Simulation summary

With harmonic transition-state theory on r2SCAN+rVV10//rev-vdW-DF2, we obtain for the surface reaction RuH(PF₂)(PF₃)₂_ads → Ru(PF₂)(PF₃)₂_ads + H_ads on single-crystal Ru(0001) (remark: the same calculation in rev-vdW-DF2 missed its lab check on barriers) a log10 k_fwd (s⁻¹) at 200 °C of 10.6, a log10 k_fwd (s⁻¹) at 300 °C of 11.1, a log10 k_fwd (s⁻¹) at 400 °C of 11.5 and a base-10 logarithm of the per-site reverse rate constant in s⁻¹ at 300 °C and unit coverages of 11.1.

With optB86b-vdW, we obtain for 1L-WS₂ on polar 1L-Ga₂S₃ (α-In₂Se₃ type) (WS₂ (2×2) rotated 30° on the six-coordinate face of the polar monolayer (√3×√3), the latter strained to match and polarized away from the interface) (remark: not checked against measurements) a computed band-gap energy of 0.57 eV.

With PBEsol on HSE06 geometries, we obtain for Au on Si's site in diamond cubic Si [Fd-3m] (charge 0, spin 1/2, about C1 symmetry) (remark: not the lowest state that a search found; the ground state is unsure) a total net spin on gold atoms of 0.14 electrons and a total net spin on silicon atoms of 0.86 electrons.

With r2SCAN on r2SCAN+rVV10 geometries, we obtain for a Cl atom (in CH3Cl2Si; bonded to Si, and to Al of the surface) of reacted SiMeCl3 (split into CH3Cl2Si (on Al and O) and Cl (on Al)) on bare (0001) surface of α-Al₂O₃ (adsorbate coverage of 0.73 per nm²) (remark: other products may be lower) a net Bader charge of the chlorine atom in the ground state of -0.77 e, a Bader charge on Cl in the core-hole state, including the charge of the hole of -0.02 e and a Bader electrons gained by the adsorbate upon core-hole creation (overestimates the charge transfer) of 0.15.

Calculations on gaseous SnCl2(OEt)⁻ (singlet, anion of: dichloro(ethoxo)tin) with ωB97X-D3(BJ) yield a Sn(center)–Cl(ligand) distance of 2.482 angstrom, a tin–oxygen distance of 2.017 angstrom, a Cl–Sn–Cl angle of 95 degrees, a narrowest Cl–Sn–O angle of 95 degrees and a maximum Cl-Sn-O angle of 96 degrees.

With r2SCAN meta-GGA, we obtain for the coherent interface of Rh(111) with Ru(0001) (1:1 lattice match, 0° rotation, strains of -0.6% and -0.6% in Ru) (remark: this method missed its lab check; an idealized interface) a work of adhesion of 5.10 J/m^2.

With optB88-vdW//r2SCAN+rVV10, we obtain for the reaction Ru(PhEt)(Et-chd·H)* + H2 → RuH(PhEt)(Et-chd·H)* + H* (with that H on an atom that held the fragment) on Cu2O(100) with 5.6 bridging OH per nm² (a model of copper's native oxide), carrying the product of O-H* + Ru(PhEt)(Et-chd) → O-Ru(PhEt)(Et-chd·H)* (1.43 nm² supercell) (remark: not checked against measurements; a lower path may exist) an E_a from the adsorbed state of 1.07 eV and a transition-state energy relative to the separated reactants of 0.94 eV.

Calculations on C on the Si site in α-quartz SiO₂ [P3₂21] (at the chemical-potential limit giving the lowest formation energy, Δμ(C) = -1.89 eV, Δμ(Si) = -6.86 eV (elemental references)) with r2SCAN with HSE06 band edges (remark: not checked against measurements) yield a formation energy at the VBM for charge state +2 of 0.63 eV, a formation energy at the VBM for charge state 0 of 2.08 eV, a formation energy at the VBM for charge state -1 of 9.80 eV, a formation energy at the VBM for charge state -2 of 16.57 eV and a formation energy for E_F in the middle of the band gap of 2.08 eV.

Calculations on the SiF₂-Si + HF reaction in water (Si–Si cleavage, (100)-like edge of the H-capped Si10 cage) (1 M etchant, 3 more waters treated explicitly, associative channel) with ωB97M-V/SMD//B3LYP-D4 (remark: this method missed its lab check) yield a Gibbs free energy of the reactant complex relative to the separated reactants at 25 °C of 33.0 kJ/mol, a ΔG_IM relative to the sum of the isolated reactants (adduct intermediate, T = 25 °C) of 16.8 kJ/mol, a ΔG(25 °C) for separated reactants → TS2 (2 H transfers accompanying Si–Si cleavage) of 58.2 kJ/mol and a ΔG_PC relative to isolated reactants (T = 25 °C) of -78.3 kJ/mol.

With HISS + one-dimensional multiphonon theory with HSE06 coupling, we obtain for Pb on the Ga site in wurtzite GaN (spin magnetic moments of 0 and 1 μB in charge states +1 and 0, respectively) (remark: from an extrapolated curve; near or past the s-wave limit, so it only shows fast capture; such values missed their lab check badly, and real capture can be far faster) a direct non-radiative multiphonon capture cross-section for electrons at 300 K, defect initially in charge state +1 of 1.9e-12 cm².

Calculations on an O atom (neighbours Zn at 1.95 Å (which has 4 O), In at 2.01 Å (4 O), In at 2.09 Å (5 O)) in a-InGaZnO₄ (cooling rate 3 K/ps) (pristine structure from quench run 2, 1 eV line broadening, absolute energy scale set by the measured peak of ZnO) with LAK with a full core hole on r2SCAN geometries (remark: not checked against measurements; a learned potential made the glass) yield a X-ray absorption cross-section σ at O K-edge peak 1 of 2 of 0.99 Mb and an O K-edge XAS peak cross-section (peak 2 of 2) of 0.63 Mb.

Calculations on wurtzite Al0.75Sc0.25N with Y on 8.33% of the cation sites (stress-free, one quasi-random Al32Sc12Y4N48 cell) with r2SCAN+rVV10 (remark: this method missed its lab check) yield a high-frequency relative permittivity ε_∞ perpendicular to c of 5.04 and a high-frequency dielectric constant parallel to the c axis of 5.22.

With r2SCAN ΔSCF, we obtain for an O atom (of a hydroxyl; neighbours In at 2.09 Å (which has 6 O), In at 2.15 Å (6 O); H at 1.002 Å; 1.0 Å from the defect) at interstitial H (charge +1; as a hydroxyl; nearest metals In at 2.5 Å, In at 2.5 Å, In at 3.0 Å, In at 3.0 Å and In at 3.0 Å) in a-In–Ga–Zn–O with cation ratio In:Ga:Zn = 5:1:3 (remark: a learned potential made the glass; without the cell's charged background, about 0.2 eV higher per unit of positive charge) an O 1s BE shift vs. mean O BE of the defect-free film of 0.77 eV.

Calculations on wurtzite AlN with B on 8.33% of the cation sites ((0001) film at +1% biaxial strain, one quasi-random Al44B4N48 cell) with r2SCAN meta-GGA (remark: not checked against measurements) yield a longitudinal bulk acoustic wave velocity along the c axis, open circuit of 11.04 km/s.

Calculations on a vacancy of Ge in zinc-blende SiGe [F-43m] (an ordered alloy, net spin 0 μB at charge 0 and 1 μB at charge -1) with HISS (remark: the same atoms are lower as another defect; a lower electronic state was found; the spin is unsure; such values missed their lab check) yield a vertical luminescence energy for conduction-band electron capture, initial defect charge 0 of 0.45 eV, an E_opt (vertical), electron photoionization to the conduction band from charge -1 of 0.87 eV, a vertical transition energy for radiative hole capture, initial charge state -1 of 0.48 eV and a vertical photoionization energy for hole emission from charge state 0 of 0.90 eV.

Calculations on NbS3-HP [P21/m] (r2SCAN structure, axes b < a < c) with PBEsol + Boltzmann transport with a constant relaxation time (remark: the same calculation in r2SCAN missed its lab check on Hall coefficients for a constant mean free path; without dispersion, so weakly bound layers or chains may lie too far apart; a component's sign depends on the scattering that is assumed; so anisotropic that a polycrystal's value can lie far from the mean; numerically unsure, as it hardly conducts in one direction) yield a direction-averaged ordinary low-field Hall coefficient R_H at 295 K (negative for electrons) of -33.2 ×10⁻¹⁰ m³/C.